Simulation summary

The 12 non-hydroxyl O atoms (those within 4 Å of the defect) at interstitial H (charge -1; as a hydroxyl; nearest metals Zn at 2.2 Å, Ga at 2.2 Å, Ga at 2.6 Å, Zn at 2.8 Å and In at 3.1 Å) in amorphous form of InGaZnO4 was studied in r2SCAN (remark: not checked against measurements; a learned potential made the glass; metals trap two of the electrons, and in HSE06 such forms are almost never as stable as charge +1; includes a lasting rearrangement of the glass; without the cell's charged background, about 0.2 eV higher per unit of positive charge), where its mean initial-state ΔE_B(O 1s) relative to the same atoms with no defect equals -0.19 eV.